Simulation summary

Calculations on CCl3F3Si [C2/m] with HSE06+D3 yield a calculated smallest direct gap of 7.929 eV and a hole mass (harmonic mean over directions) of 2.913 m_e. Calculations on trirutile-type TiLi$_2$F$_6$ ((100)-plane biaxial strain: +2.4%) with HSE12 (remark: doubtful: the cell may not be fully relaxed) yield a calculated smallest direct gap of 7.354 eV. Calculations on the cadmium lead tin sulfide Cd$_2$Pb$_3$Sn$_3$S$_8$ [Pmm2] (+1.5% axial strain along [100] at fixed cross-section) with r2SCAN0 yield a calculated smallest direct gap of 0.963 eV. With HSE06, we obtain for Pt$_2$Hf$_2$Se$_7$Te [P3m1] (remark: doubtful: the gap is so narrow that the bands may be crossed or inverted) a calculated smallest direct gap of 1.044 eV. With r2SCAN, we obtain for Ga$_2$In$_2$GeO$_8$ [C2/m] a calculated smallest direct gap of 2.197 eV. Calculations on the beryllium zinc selenide BeZnSe$_2$ [Cm] (-0.8% [010] uniaxial strain) with PBEsol yield a calculated smallest direct gap of 2.324 eV. With GW (G0W0@r2SCAN), we obtain for Zr$_4$Se$_2$TeS$_5$ [Cm] a calculated smallest direct gap of 1.117 eV. Calculations on the strontium zirconium oxide SrZrO$_3$ [Cmcm] (at p = 7.5 GPa) with HSE06 yield a calculated smallest direct gap of 5.246 eV.